DFT results

Within HISS, the (110) surface of Ca4YIn5 in P4/mmm (5.4 Å film) is found to have a calculated bandgap of 0.00 eV.
A film, in (100) orientation, of Ti7Nb3 (approximately 13 Å thick, indexed in the ordered unit cell, with Ta on the outermost Ti sites) was studied in PBEsol, where its calculated bandgap equals 0.00 eV.
LaAg2Al2 in P4/nmm was studied in HSE12s, where its density of states N(E) averaged over approximately E_F ± 0.4 eV equals 0.527 states/eV per atom.
Ru2Rh2NiAl5 in P4mm was studied in r²SCAN, where its volume equals 13.0 Å^3/atom.
Within r²SCAN, a neutral Nb vacancy (site 2 of 2) in HfNb2TiO8 in Pm (24-atom cell, from the pure elements) is found to have a ΔE_f of 5.08 eV.
Within HSE06, Au substituting for Ga in alpha-Ga2O3 in R-3c (25% Au) is found to have an a-axis length of 5.126 Å, a c-axis lattice parameter of 13.73 Å, an average bond length at the dopant site (6 nearest neighbors) of 2.179 Å and a volumetric strain based on volume per atom of 8.150 %.
Within MACE-MPA-0 (machine-learned potential), Fe2Hf3Si4 in C2/m is found to have a volume of 14.9 Å^3/atom.
The (110) facet of Cu2CdSiS2Te2 in Fmm2 (11.5 Å thick film) was studied in r²SCAN, where its CBM depth below vacuum equals 4.07 eV.
Within r²SCAN, a neutral Ni vacancy in MgScNi in P4/mmm (24-atom cell, from the pure elements) is found to have a ΔE_f of 1.19 eV.
Within HSE06, the (100) facet of FrK2CrO4 in I-42m (6.4 Å thick film) is found to have a largest local spin magnetic moment μ_spin of 0.824 μB.
Zn_Ge in Sc4Ir7Ge6 in Im-3m (1 of 12 replaced) was studied in r²SCAN+SOC, where its density of states N(E) averaged over approximately E_F ± 0.4 eV equals 0.414 states/eV per atom.
WIr3Co2 in C2/m was studied in PBEsol, where its lowest optical phonon frequency at Γ (imaginary shown as negative) equals 86.24 cm-1.
Within MACE-MPA-0 (machine-learned potential), V_Al^{×} (next to 4 Al, 4 Pt and 4 W) in WPtAl in I-4m2 (relative to the pure elements, supercell of 24 atoms) is found to have a ΔE_f of 2.38 eV.
Within HSE06, V6BC3 in C2/m is found to have a calculated bandgap of 0.00 eV.
Cu_Zn in a sheet of SnZnS2 (1 of 8 replaced) was studied in r²SCAN+D3(BJ)-ATM, where its total spin moment m_s of the cell equals 1 μB and its largest local spin magnetic moment μ_spin equals 0.259 μB.
Within LDA, Te substituting for As in InAl3N3As in Pm (1 in 4) is found to have a density of states N(E) averaged over approximately E_F ± 0.4 eV of 0.099 states/eV per atom.
Within HSE06, Ru_In in rock salt indium(II) selenide in Fm-3m (1 of 16 replaced) (remark: doubtful) is found to have a substitutional energy of 0.29 eV.
The (010) facet of ScPd6Ga2 in C2/m (6.7 Å thick film) was studied in OFR2, where its density of states N(E) averaged over approximately E_F ± 0.2 eV equals 0.433 states/eV per atom.
As_Sn in Sr2SnO4 (distrontium stannate) in P42/ncm (1 of 4 replaced) was studied in EV93 (remark: doubtful), where its total spin moment m_s of the cell equals 0.112 μB and its largest local spin magnetic moment μ_spin equals 0.026 μB.
Within r²SCAN, the (110) facet of IrPt4Ni5 in P4/mmm (7.6 Å thick film) is found to have a surface energy per unit area of 2.34 J m-2.
The (010) facet of HfTa2MoC4 in C2/m (7.9 Å thick film) was studied in r²SCAN, where its surface energy per unit area equals 3.33 J m-2.
Within GAM, As substituting for Sn (next to 2 Si and 2 Sn) in Sn2GeSi11 in P1 (1 in 4) (remark: doubtful: it includes the strain energy of another functional's geometry) is found to have a substitutional energy of -0.26 eV.
The (010) facet of Pb3CdSeTe3 in Cm (6.6 Å thick film) was studied in PBEsol, where its CBM depth below vacuum equals 4.27 eV.
Within LDA, the (001) surface of Cr2AgS4 in C2/m (10.5 Å film) is found to have a density of states N(E) averaged over approximately E_F ± 0.2 eV of 0.464 states/eV per atom, a spin polarization near the Fermi level of -57.73 % and a largest local spin magnetic moment μ_spin of 2.185 μB.
Within HSEsol, the (11-20) facet of Ti2Ru3Sb2 in R3m (4.4 Å thick film) is found to have a CBM depth below vacuum of 3.95 eV.
The (110) facet of NbRhCoGa in F-43m (10.7 Å thick film) was studied in HSE06, where its calculated bandgap equals 0.00 eV.
Within PBEsol, the (100) surface of NiAg2Cu4 in I4mm (6.9 Å film) (remark: doubtful: the cells may differ in a second way, such as a distortion that only some of them made, so their differences needn't come from the stated change) is found to have a surface energy per unit area of 1.71 J m-2.
O_As (site 1 of 7) in In3Al4As7 in Cm (1 of 21 replaced) was studied in HSEsol (remark: doubtful), where its total spin moment m_s of the cell equals 0.500 μB and its largest local spin magnetic moment μ_spin equals 0.082 μB.
The (100) facet of Li2MgTiO4 in I-4m2 (4.0 Å thick film) was studied in r²SCAN+D3(BJ)-ATM, where its CBM depth below vacuum equals 1.93 eV.
Within HSE06, V_Te^{×} (next to 1 Be) in BeCd4Te5 in Imm2 (supercell size: 30 atoms) is found to have a calculated widest gap in the density of states around E_F of 1.835 eV and a calculated energy of the lowest unoccupied state relative to the highest occupied state of 1.835 eV.
Within HLE16, the (010) facet of Ba2SiO4 (dibarium silicate) in P21/m (8.5 Å thick film) is found to have an ionization potential (IP) of 6.54 eV.
Within vdW-DF3-opt2, Te_As in BeZnGe2As4 in I-42m (1 of 16 replaced) (remark: doubtful: it includes the strain energy of another functional's geometry) is found to have a substitutional energy of 0.33 eV.